Computed values

| formula | case | method | remark | result |
|---|---|---|---|---|
| bilayer of PtSSe (S-Pt-Se from the bottom) on PtSSe (Se-Pt-S from the bottom) midway between AcB CaB and AcB AbC stacking | sites lettered from the bottom, anions in capitals | HSE06-D3(BJ) on r²SCAN+rVV10 geometries | not checked against measurements; sensitive to the layer spacing, which this method didn't relax | energy relative to AcB CaB stacking 41.37 meV per unit cell |
| a bilayer of BiTeBr (Te-Bi-Br from the bottom) on BiTeBr (Br-Bi-Te from the bottom) with its upper layer shifted 1/6 of the cell's long diagonal from AcB BcA stacking | sites lettered from the bottom, anions in capitals, AcB CaB is at 1/3 | r²SCAN+rVV10 | not checked against measurements | energy relative to AcB CaB stacking 67.27 meV per unit cell; vdW gap d_vdW (atomic plane to atomic plane) 3.787 Å; electrostatic potential difference (vacuum above minus vacuum below) -4.2 mV |